Computed values

SiO2 (amorphous, Si-CH3 coverage 4.1 nm⁻²), C atom (in a molecule with no bond to the surface; bonded to 3 H and C; one of 3 alike) of intact adsorbed GaEt3, adsorbed at an areal density of 0.69/nm² / r2SCAN ΔSCF on r2SCAN+rVV10 geometries (remark: not checked against measurements; one small patch, and a learned potential made the glass) / ΔBE(C 1s) vs. C bonded to 3 H and C in GaEt3(g) -1.18 eV / initial-state part of the C 1s shift (relative to C bonded to 3 H and C in gaseous GaEt3) -0.49 eV / final-state (screening) part of the C 1s shift (relative to C bonded to 3 H and C in gaseous GaEt3) -0.69 eV